Calculated properties

formula & symmetry & system & functional & result & experimental value \\
\hline
CaPd₂Si₂ & I4/mmm, no. 139 & at the lattice parameters of CaNi₂Si₂ & DFT-PBEsol & D(E) averaged from about 0.2 eV below to about 0.2 eV above EF 0.531 states/eV per atom; free-carrier plasma energy averaged over all directions 4.819 eV; ωp (basal plane) 4.512 eV; Drude ħω_p (c-axis component) 5.380 eV; direction-averaged ρλ 11.45 10⁻¹⁶ Ω m²; product of resistivity and electron mean free path in the ab plane 11.92 10⁻¹⁶ Ω m² & - \\
Ta₃Sn & Pm-3n, no. 223 & - & DFT-PBE & D(E) averaged from about 0.2 eV below to about 0.2 eV above EF 1.165 states/eV per atom & - \\
fluorite-type niobium dihydride & Fm-3m, no. 225 & - & DFT-PBEsol & D(E) averaged from about 0.2 eV below to about 0.2 eV above EF 0.321 states/eV per atom; avg. Fermi velocity vF 5.572 10⁵ m/s; free-carrier plasma energy averaged over all directions 6.004 eV; direction-averaged ρλ 8.103 10⁻¹⁶ Ω m² & - \\
Ta₂CoNi & Pmmm, no. 47 & - & DFT-PBEsol & D(E) averaged from about 0.2 eV below to about 0.2 eV above EF 0.985 states/eV per atom; avg. Fermi velocity vF 3.993 10⁵ m/s; polycrystalline shear modulus in the Voigt-Reuss-Hill approximation 58.82 GPa; E_Hill 162.8 GPa; free-carrier plasma energy averaged over all directions 6.171 eV; direction-averaged ρλ 6.158 10⁻¹⁶ Ω m² & - \\
VNbN₂ & P-6m2, no. 187 & - & AM05 & D(E) averaged from about 0.2 eV below to about 0.2 eV above EF 0.153 states/eV per atom; avg. Fermi velocity vF 2.429 10⁵ m/s & - \\
Sc₂PC₂ & I4/mmm, no. 139 & - & r2SCAN+rVV10 & D(E) averaged from about 0.2 eV below to about 0.2 eV above EF 0.280 states/eV per atom & - \\
B2 CoAl & Pm-3m & at 6 GPa & DFT (LDA) & D(E) averaged from about 0.2 eV below to about 0.2 eV above EF 0.366 states/eV per atom; avg. Fermi velocity vF 3.182 10⁵ m/s & - \\
TiWRuCu & P4mm & - & DFT (LDA) & D(E) averaged from about 0.2 eV below to about 0.2 eV above EF 0.486 states/eV per atom; avg. Fermi velocity vF 3.652 10⁵ m/s & - \\
CsCl-type ScCd & - & - & DFT-PBEsol & D(E) averaged from about 0.2 eV below to about 0.2 eV above EF 1.055 states/eV per atom; avg. Fermi velocity vF 3.302 10⁵ m/s; polycrystalline shear modulus in the Voigt-Reuss-Hill approximation 36.51 GPa; E_Hill 94.43 GPa; single-crystal elastic constant C11 97.11 GPa; single-crystal elastic constant C12 65.73 GPa & - \\
TiAl3-type TaGa₃ & - & - & DFT (LDA) & D(E) averaged from about 0.2 eV below to about 0.2 eV above EF 0.181 states/eV per atom & - \\
NaAlSi & P4/nmm, no. 129 & - & DFT (LDA) & D(E) averaged from about 0.2 eV below to about 0.2 eV above EF 0.150 states/eV per atom & - \\
TaC₂ & P6/mmm, no. 191 & - & DFT-PBEsol & D(E) averaged from about 0.2 eV below to about 0.2 eV above EF 0.450 states/eV per atom; avg. Fermi velocity vF 7.782 10⁵ m/s; free-carrier plasma energy averaged over all directions 10.27 eV; ωp (basal plane) 10.28 eV; Drude ħω_p (c-axis component) 10.26 eV; direction-averaged ρλ 4.271 10⁻¹⁶ Ω m² & - \\
B2 InPd & - & - & optB86b-vdW & D(E) averaged from about 0.2 eV below to about 0.2 eV above EF 0.382 states/eV per atom; avg. Fermi velocity vF 9.688 10⁵ m/s; free-carrier plasma energy averaged over all directions 7.641 eV; direction-averaged ρλ 8.838 10⁻¹⁶ Ω m² & - \\
CaRu₂P₂ & I4/mmm, no. 139 & - & DFT-PBEsol & D(E) averaged from about 0.2 eV below to about 0.2 eV above EF 0.281 states/eV per atom; free-carrier plasma energy averaged over all directions 4.231 eV; ωp (basal plane) 3.892 eV; Drude ħω_p (c-axis component) 4.838 eV; direction-averaged ρλ 17.24 10⁻¹⁶ Ω m²; product of resistivity and electron mean free path in the ab plane 20.20 10⁻¹⁶ Ω m² & - \\
TiRhCoAl & P4mm, no. 99 & - & DFT-PBEsol & D(E) averaged from about 0.2 eV below to about 0.2 eV above EF 0.628 states/eV per atom; avg. Fermi velocity vF 2.685 10⁵ m/s; polycrystalline shear modulus in the Voigt-Reuss-Hill approximation 73.52 GPa; E_Hill 196.7 GPa; single-crystal elastic constant C11 255.4 GPa; single-crystal elastic constant C12 190.9 GPa & - \\
WC-type tantalum mononitride & - & +0.75% uniaxial strain parallel to [1-100] & DFT-PBE & D(E) averaged from about 0.2 eV below to about 0.2 eV above EF 0.034 states/eV per atom; elastic strain energy 1.042 meV per atom; uniaxial stress (tension positive) 4.119 GPa & - \\
RuRh & P-3m1, no. 164 & - & DFT-PBEsol & D(E) averaged from about 0.2 eV below to about 0.2 eV above EF 0.987 states/eV per atom; avg. Fermi velocity vF 4.667 10⁵ m/s; free-carrier plasma energy averaged over all directions 7.518 eV; ωp (basal plane) 7.990 eV; Drude ħω_p (c-axis component) 6.472 eV; direction-averaged ρλ 4.998 10⁻¹⁶ Ω m² & - \\
hexagonal close-packed metallic lithium & - & - & DFT-PBEsol & D(E) averaged from about 0.2 eV below to about 0.2 eV above EF 0.493 states/eV per atom; avg. Fermi velocity vF 7.626 10⁵ m/s; polycrystalline shear modulus in the Voigt-Reuss-Hill approximation 4.73 GPa; E_Hill 12.72 GPa; single-crystal elastic constant C11 21.19 GPa; single-crystal elastic constant C12 15.50 GPa & Li (bcc, Im-3m): shear modulus = 4.3 GPa, Young's modulus = 11.5 GPa \\
TaRuN & P4/nmm, no. 129 & - & DFT-PBE & D(E) averaged from about 0.2 eV below to about 0.2 eV above EF 0.726 states/eV per atom & - \\
ordered Ta₀.₅Nb₀.₅C & P-6m2, no. 187 & - & r2SCAN+SOC & D(E) averaged from about 0.2 eV below to about 0.2 eV above EF 0.414 states/eV per atom; avg. Fermi velocity vF 6.315 10⁵ m/s & - \\
β-hafnium metal & - & - & optB86b-vdW & D(E) averaged from about 0.2 eV below to about 0.2 eV above EF 1.804 states/eV per atom; avg. Fermi velocity vF 4.018 10⁵ m/s; free-carrier plasma energy averaged over all directions 6.616 eV; direction-averaged ρλ 5.322 10⁻¹⁶ Ω m²; energy with respect to the hexagonal close-packed structure 173.2 meV per atom & - \\
LiPd₇ & Fm-3m, no. 225 & - & PBE+SOC & D(E) averaged from about 0.2 eV below to about 0.2 eV above EF 1.445 states/eV per atom & - \\
ZrNi2Al & Fm-3m & - & DFT-PBEsol & D(E) averaged from about 0.2 eV below to about 0.2 eV above EF 0.799 states/eV per atom; avg. Fermi velocity vF 3.364 10⁵ m/s & - \\
1T-LiTiSe₂ & P-3m1, no. 164 & - & LDA+U & D(E) averaged from about 0.2 eV below to about 0.2 eV above EF 0.544 states/eV per atom; avg. Fermi velocity vF 3.675 10⁵ m/s & - \\